| crystal | method | remark | activation barrier from the separately adsorbed reactants [eV] |
|---|---|---|---|
| reaction H2O* + I* → HI* + OH* on the Mo(111) surface | RPBE//rev-vdW-DF2 | - | 1.57 |
| reaction CCCCHO* + O* → CCCCO* + OH* on the Ru(10-11) surface | rev-vdW-DF2 | this method missed its lab check | 2.03 |